* Cu4S3O (I-42m, #121): HSE06 hybrid DFT electronic density of states near the Fermi level (within about 0.4 eV) 0.335 states/eV per atom, Γ-point frequency of the computational cell's topmost phonon branch 396.8 cm^-1, E_mix (ref. CuO and CuS, both P42/mmc) 51.69 meV per atom
* NiGe2 (Pnnm): r2SCAN meta-GGA electronic density of states near the Fermi level (within about 0.4 eV) 0.365 states/eV per atom, Γ-point frequency of the computational cell's topmost phonon branch 271.9 cm^-1
* tetrapalladium sulfide (Pd4S) (P-421c, #114): r2SCAN meta-GGA electronic density of states near the Fermi level (within about 0.4 eV) 0.570 states/eV per atom
* ordered MoGe0.5Si1.5 (P4/nmm, #129): r2SCAN meta-GGA electronic density of states near the Fermi level (within about 0.4 eV) 0.110 states/eV per atom